Formula  Space group  System  Theory  Remark  Result
bare hexagonal La2O3(0001)  -  reaction La* + Htfac(g) → La(tfac)* + H* (on O) (tfac = trifluoroacetylacetonate) at a top La atom (originally bonded to 6 O), 1.20 nm² cell  RPBE//r2SCAN+rVV10  not checked against measurements  reaction energy of the ligand's uptake -0.64 eV
ordered Hf0.5Zr0.5O2  Pc, #7  H in an interstitial position complexed with a substitutional Y impurity at the Zr site, overall spin moment 1 μB when the defect charge is +1, 0 μB when it is 0, metastable arrangement when it is 0  HISS  the same atoms are lower as another defect; the host also self-traps holes; such values missed their lab check  vertical photoionization energy (hole release from charge +1) 2.44 eV
reaction Ru(CH3)Cp(CO)2* → Ru(cyclo[CCHCHCHCH])(CH3)(CO)2* + H* on Ru(0001) precovered with 6.3 CH3 per nm²  -  slab cell with a surface area of 1.59 nm²  harmonic transition-state theory on rev-vdW-DF2  this method missed its lab check on clean surfaces' barriers; the layer rearranges into a higher form than its reference, and a lower one may exist; the search may have missed a lower arrangement of the layer; may be too fast, as any rise to the separated fragments isn't counted  log10 of the forward rate constant in s⁻¹ (200 °C) 9.0; log10 of the forward rate constant in s⁻¹ (300 °C) 9.7; log10 of the forward rate constant in s⁻¹ (400 °C) 10.2
Nb in place of one Ni atom 3.3 Å below the Ni/Si-terminated NiSi(010) surface  -  axes b < a < c  BEEF-vdW on rescaled rev-vdW-DF2 geometries  the same calculation in rev-vdW-DF2 missed its lab check on pure metals  substitution energy (Nb taken from solid Nb, Ni returned to ferromagnetic solid Ni) 1.68 eV; segregation energy (from the like site 5.0 Å deep, negative if this site is favored) -0.17 eV
clean rhodium (111) surface  -  ordered monolayer of the sulfonic acid C6H6O3S (R-SO3H → RSO3* + ½ H2, R = phenyl), packing density 3.22 molecules/nm², 1 per supercell  BEEF-vdW on rev-vdW-DF2 geometries  this kind of calculation missed its lab check; such changes were mostly too negative  change in work function on coating -2.28 eV
α-cristobalite SiO2(101) with 4.9 single silanols per nm²  -  band of the Hf-O stretch of O bonded to Hf and Zr (mixed with the Zr-O stretch of O bonded to Hf and Zr; one mode per cell) at the reacting site after the step Zr-O-H* + HfCl4 → Zr-O-HfCl3* + HCl (earlier: ZrCl4 binds at O-H and loses Cl as HCl, then H2O replaces the grafted group's Cl with OH, releasing HCl (three times)), 1.6 nm² cell  PBEsol  not checked against measurements; the product may have lower forms; less sure, as it couples to atoms that were held  infrared intensity (per cell, field normal to the surface) 11 km/mol
amorphous In-Ga-Zn-O (In:Ga:Zn = 3:2:1)  -  O atom (bonded to 4 In; 2.54 Å from the defect) at an O vacancy (charge +2; the missing O was bonded to 4 In; nearest metals In at 2.3 Å, In at 2.5 Å, In at 2.6 Å, In at 2.9 Å and In at 3.2 Å)  r²SCAN  such values missed their lab check; a learned potential made the glass  quadrupole coupling C_Q of ¹⁷O -1.17 MHz; field-gradient asymmetry η 0.41
4H-SiC  P63mc  interstitial Cr, 4H polytype, charge +1, 1 unpaired electron  PBEsol  -  on-site force constant of Cr (softest direction) 20.1 eV/Å²; on-site force constant of Cr (intermediate direction) 30.6 eV/Å²; on-site force constant of Cr (stiffest direction) 30.6 eV/Å²
baddeleyite (ZrO2)  -  substitutional Ti impurity at the Zr site complexed with a substitutional N impurity at the O site, charge +3, on the O site with 3 Zr at 2.05 to 2.16 Å, atom: N with 2 O at 1.44 to 1.46 Å, 1 Ti at 1.99 Å and 2 Zr at 2.49 to 2.84 Å, part of the defect  HSE06 ΔSCF on r2SCAN geometries  such values missed their lab check  core-level N 1s binding-energy shift (relative to N on O's site at charge -1) 6.53 eV
NbN  P-6m2  Ge on N's site  PBEsol on r2SCAN geometries  not checked against measurements  solution energy (against bulk Ge and N2) 6.40 eV
Si vacancy with added H near the interface of nitrided SiO2 on 4H-SiC(11-20)  -  interface 1, 2.2 Å inside the 4H-SiC  r²SCAN  one site in one model; the defect moves or rebonds away from this site; the passivant doesn't stay bonded at the defect; includes a wider rearrangement of the stack; its depth differs with its charge; not checked against measurements  binding energy (positive if bound) relative to a free H atom (charge +2 before and after) 2.46 eV
hydroxylated anatase TiO2(001), with 4.7 terminal OH per nm²  -  C atom (in CH3O3S; bonded to 3 H and S) of reacted MeSO3H (split into CH3O3S (on Ti) and H (on O)), coverage 0.78 per nm²  HSE06 ΔSCF on r2SCAN+rVV10 geometries  its lab check passed, but had no case like this; the real surface's full reconstruction is left out; other products may be lower  core-level C 1s binding energy (from the vacuum level of the adsorbate-free surface, calibrated to one measured line) 291.75 eV